First-principles data

According to LDA, rocksalt SnTe [Fm-3m, cubic] (remark: doubtful: the gap is so narrow that the bands may be crossed or inverted) has a theoretical smallest valence-to-conduction band gap at the same k-point of 0.033 eV. Experiment gives it a band gap of 0.18 eV (NaCl type, 300 K). At the HSE06@PBE level, indium gallium aluminum nitride (InGaAl2N4) [Cm, monoclinic] shows a theoretical electronic band gap of 2.9 eV. According to GGA-PBEsol, Fe2CoPd5 intermetallic [P4/mmm, tetragonal] (biaxial ε_∥ = -1.5%, (100) plane) has a total magnetic moment per atom of 1.2 Bohr magnetons per atom. At the PBE+D3(BJ) level, Sb3AlB2P6 [Cm, monoclinic] (at the lattice parameters of Ga3AlB2P6) shows a density of states within about 0.4 eV of the Fermi energy of 0.340 states/eV per atom. At the GGA-PBEsol level, HfGeSi2O8 [I-4m2, tetragonal] (biaxial ε_∥ = +1%, (110) plane) shows a hole effective mass (harmonic mean over directions) of 1.891 m_e, an E(ε) − E(0) of 1.874 meV/atom and an average in-plane stress (tensile positive) of 3.187 GPa. At the GGA-PBEsol level, ordered Sn0.5Si0.5O2 [P21/c, monoclinic] shows a mean atomic volume of 9 Å3/atom. At the revPBE level, Zr3Cu intermetallic [Pm-3m, cubic] (ε_[111] = -0.5%, uniaxial) shows a mean atomic volume of 20 Å3/atom. According to GGA-PBE, tantalum germanide (Ta3Ge) [Pm-3m, cubic] has a density of states within about 0.2 eV of the Fermi energy of 0.874 states/eV per atom. At the GGA-PBEsol level, lanthanum iron aluminum oxide (La2FeAlO6) [P4/mmm, tetragonal] (remark: doubtful) shows a largest local spin magnetic moment μ_spin of 2.033 μ_B. According to PET-OMat-S (machine-learned potential), Ru2CoRh intermetallic [Pmm2, orthorhombic] (remark: not the ground state) has a Hill shear modulus of 131.1 GPa, a Hill Young's modulus E_H of 330.9 GPa, a ν_VRH of 0.262, a longitudinal sound speed in the polycrystalline material of 5.942 km s⁻¹, a v_t (polycrystal) of 3.375 km s⁻¹ and a θ_D from the mean sound velocity of 473.5 K. At the MACE-MPA-0 (machine-learned potential) level, Ni2PtPd intermetallic [Pmmm, orthorhombic] shows an enthalpy of formation of 0.0 eV/atom. At the GGA-PBE level, chromium bromide (Cr2Br5) [C2/c, monoclinic] shows a total magnetic moment per atom of 1.0 Bohr magnetons per atom. According to PBE+U, rubidium cobalt tin fluoride (RbCoSnF7) [Cmcm, orthorhombic] has a mean atomic volume of 15 Å3/atom. According to GW (G₀W₀@PBEsol), Ga3AlN4 [P3m1] (-0.8% uniaxial strain along [0001]) has a theoretical electronic band gap of 3.7 eV. In the lab, Al0.25Ga0.75N (alloy) shows an optical gap of 4.2 eV (film, nanostructure, 10 K, approximate absorption edge, waveguide layer in GaN quantum dot heterostructure, photoluminescence excitation). At the r2SCAN+rVV10 level, CuAu-ordered Ga0.5In0.5Sb (external pressure of 1.5 GPa) shows a theoretical electronic band gap of 0.2 eV. Experiment gives Ga0.5In0.5Sb (alloy, F-43m) at ambient pressure a band gap of 0.43 eV. According to GGA-PBEsol, FeCo3 intermetallic [Pm-3m, cubic] (remark: doubtful) has a K_0 of 221 GPa.